Computed values

acac-release step BH₂OC(CH₃)(CHC(CH₃)(O))* ⟶ acac* + BH₂* at the Mo(321) surface, acac: acetylacetonate by harmonic transition-state theory on rev-vdW-DF2 (remark: this method missed its lab check on barriers) => log10 k_fwd (s⁻¹) at 200 °C 8.3, log10 k_fwd (s⁻¹) at 300 °C 9.1, log10 k_fwd (s⁻¹) at 400 °C 9.7, 300 °C reverse rate constant per site at unit coverages, log10(k/s⁻¹) 1.3, log10 of the probability of reaction per surface impingement from the gas at 300 °C 0.0
CCCCC* → CCCC* + C* on Al/Co-terminated CoAl(110) by harmonic transition-state theory on rev-vdW-DF2 (remark: this method missed its lab check on barriers) => log10 k_fwd (s⁻¹) at 200 °C -2.1, log10 k_fwd (s⁻¹) at 300 °C 0.5, log10 k_fwd (s⁻¹) at 400 °C 2.4, 300 °C reverse rate constant per site at unit coverages, log10(k/s⁻¹) -0.9
splitting of CH₃NH₂* into CH₃* + NH₂* on the mixed cobalt/silicon-terminated CoSi(100) surface by harmonic transition-state theory on rev-vdW-DF2 (remark: this method missed its lab check on barriers; only an estimate, as no saddle converged) => log10 k_fwd (s⁻¹) at 200 °C -4.6, log10 k_fwd (s⁻¹) at 300 °C -1.6, log10 k_fwd (s⁻¹) at 400 °C 0.5, 300 °C reverse rate constant per site at unit coverages, log10(k/s⁻¹) -5.3, log10 of the probability of reaction per surface impingement from the gas at 300 °C -6.5
CH₂C(NH)NH₂* → CH₂C(N)NH₂* + H* on Ni/Si-terminated NiSi(111) by harmonic transition-state theory on optB88-vdW//rev-vdW-DF2 (remark: the same calculation in rev-vdW-DF2 missed its lab check on barriers) => log10 k_fwd (s⁻¹) at 200 °C 3.2, log10 k_fwd (s⁻¹) at 300 °C 5.0, log10 k_fwd (s⁻¹) at 400 °C 6.2, 300 °C reverse rate constant per site at unit coverages, log10(k/s⁻¹) -0.5
loss of one H atom from adsorbed CH₃CH₂CH₃ to the surface, forming CH₃CH₂CH₂* and H*, on Al-terminated Al₃Ta(110) by harmonic transition-state theory on r2SCAN+rVV10//rev-vdW-DF2 (remark: the same calculation in rev-vdW-DF2 missed its lab check on barriers) => log10 k_fwd (s⁻¹) at 200 °C -4.8, log10 k_fwd (s⁻¹) at 300 °C -1.9, log10 k_fwd (s⁻¹) at 400 °C 0.1, 300 °C reverse rate constant per site at unit coverages, log10(k/s⁻¹) 3.7, log10 of the probability of reaction per surface impingement from the gas at 300 °C -14.6
CH₃C(CH₂)OH* dissociation to CH₃C(CH)OH* + H* at the (0001) surface of ruthenium by harmonic transition-state theory on rev-vdW-DF2 (remark: this method missed its lab check on barriers) => log10 k_fwd (s⁻¹) at 200 °C 11.7, log10 k_fwd (s⁻¹) at 300 °C 12.0, log10 k_fwd (s⁻¹) at 400 °C 12.2, 300 °C reverse rate constant per site at unit coverages, log10(k/s⁻¹) 7.4, log10 of the probability of reaction per surface impingement from the gas at 300 °C 0.0
Ta(NH)F₃* → Ta(NH)F₂* + F* on the N-terminated ε-TaN(101̄1) surface by harmonic transition-state theory on RPBE//rev-vdW-DF2 (remark: an earlier saddle may be higher) => log10 k_fwd (s⁻¹) at 200 °C 6.8, log10 k_fwd (s⁻¹) at 300 °C 7.9, log10 k_fwd (s⁻¹) at 400 °C 8.7, 300 °C reverse rate constant per site at unit coverages, log10(k/s⁻¹) 3.3
CH₃CH₂C* dissociation to CH₃CHC* + H* at the (111) surface of platinum by harmonic transition-state theory on optB88-vdW//rev-vdW-DF2 (remark: the same calculation in rev-vdW-DF2 missed its lab check on barriers) => log10 k_fwd (s⁻¹) at 200 °C 2.6, log10 k_fwd (s⁻¹) at 300 °C 4.4, log10 k_fwd (s⁻¹) at 400 °C 5.7, 300 °C reverse rate constant per site at unit coverages, log10(k/s⁻¹) 6.3
surface reaction CHCHCHCHC_ads → CHCHCHC_ads + CH_ads on C54 TiSi₂(111), Si termination by harmonic transition-state theory on optB88-vdW//rev-vdW-DF2 (remark: the same calculation in rev-vdW-DF2 missed its lab check on barriers; the surface itself rearranges) => log10 k_fwd (s⁻¹) at 200 °C -0.6, log10 k_fwd (s⁻¹) at 300 °C 1.7, log10 k_fwd (s⁻¹) at 400 °C 3.3, 300 °C reverse rate constant per site at unit coverages, log10(k/s⁻¹) 4.0
NHN* dissociation to NH* + N* at the (111) surface of iridium by harmonic transition-state theory on rev-vdW-DF2 (remark: this method missed its lab check on barriers) => log10 k_fwd (s⁻¹) at 200 °C 0.9, log10 k_fwd (s⁻¹) at 300 °C 3.0, log10 k_fwd (s⁻¹) at 400 °C 4.5, 300 °C reverse rate constant per site at unit coverages, log10(k/s⁻¹) -7.8
RhCl(PF₃)₂* + Si* → Rh(PF₃)₂* + SiCl* step on the (211) surface of Rh by harmonic transition-state theory on rev-vdW-DF2 (remark: this method missed its lab check on barriers; a bond is so stretched that an adsorbate may be little more than its pieces; the barrier may be far too high, as the path may not begin at the reactant's lowest pose; only an estimate, as no saddle converged; further bonds break past the saddle) => lg(k_f/s⁻¹) at 200 °C, site-normalised, unit coverages -0.3, lg(k_f/s⁻¹) at 300 °C, site-normalised, unit coverages 2.0, lg(k_f/s⁻¹) at 400 °C, site-normalised, unit coverages 3.5
decomposition of surface-bound Ni(CH₃N(CH₃)CH₂C(CH₃)O) to adsorbed Ni and adsorbed CH₃N(CH₃)CH₂C(CH₃)O on nickel (111) by harmonic transition-state theory on RPBE//rev-vdW-DF2 (remark: close to its periodic image, so may depend on the cell's size) => log10 k_fwd (s⁻¹) at 200 °C -5.4, log10 k_fwd (s⁻¹) at 300 °C -2.6, log10 k_fwd (s⁻¹) at 400 °C -0.6, 300 °C reverse rate constant per site at unit coverages, log10(k/s⁻¹) 8.9